Computed values

When the reaction Si2H6(g) + H* → Si2H5* + H2(g) (exchange with a surface group; the molecule's Si atom gives one of its own H atoms to the leaving group, and takes the surface's) at a surface Si atom on H-covered Si(110) (1.25 nm² cell) is calculated with ωB97M-V//r2SCAN+rVV10 with a CCSD(T) cluster correction (remark: not checked against measurements), the adsorption energy of the reactant before it reacts (negative values mean binding) is -0.28 eV, the energy of the separated products relative to the separated reactants is -0.25 eV, the E_rxn with the gaseous product still adsorbed, relative to the separated reactants is -0.31 eV and the desorption energy of the gaseous product is 0.06 eV.
We ran HSE06-D3(BJ)//r2SCAN+rVV10 with a ωB97M-V cluster correction on the etch step (*O)3Si(CH3) + H(g) → (*O)3Si(CH2•) + H2(g) (H• taking H) on α-cristobalite SiO2(101) with 4.9 single silanols per nm² (1.63 nm² cell) (remark: not checked against measurements) and found that its ΔE_ads prior to reaction (< 0 when bound) is -0.02 eV, its ΔE_rxn with reactants and products at infinite separation is 0.05 eV, its energy of reaction from infinitely separated reactants to surface-bound products prior to desorption is -0.02 eV and its desorption energy of the gas-phase product is 0.07 eV.